Compound	Space group	Method	C44 [GPa]	Voigt-Reuss-Hill Poisson ratio ν_VRH	Longitudinal sound velocity v_l (polycrystalline) [km s⁻¹]	Transverse wave speed c_T in a polycrystalline solid [km s⁻¹]	Debye temperature derived from elastic moduli [K]
TiFeTe	F-43m	PBE	62.67	0.282	5.678	3.130	404.3